[r²SCAN] monoclinic MoBa2O3F4 in Cc: volume per atom = 15.7 Å³ per atom
[r²SCAN+rVV10] Ge2SiO6 in Ibam: calculated bandgap = 4.63 eV
[r²SCAN] hexagonal Sc3Ca2Ge3 in P63/mcm: bulk modulus B = 64 GPa
[r²SCAN] Mn2Al in I4/mmm: max. atomic moment = 3.12 μB, μ_0M = 0.00 T, absolute DOS spin polarization at E_F = 0.00 %, energetic preference for ferromagnetism over the lowest-lying alternative ordering = -41 meV per magnetic atom
[r²SCAN] ThVB2 in Pnma: bulk modulus B = 129 GPa
[r²SCAN+U] trigonal Mn7CoSr8Se8O48 in P312 (remark: the magnetic order is undecided): magnetic moment per atom = 0.06 μB per atom
[r²SCAN] hexagonal NbAlO3 in P-6m2: volumetric mass density = 5.47 g/cm^3, energy above the convex hull of competing phases = 19 meV atom⁻¹, E_coh = 6.64 eV per atom
[r²SCAN] monoclinic AlMg2Sr2LiN4 in P21/c: volume per atom = 13.6 Å³ per atom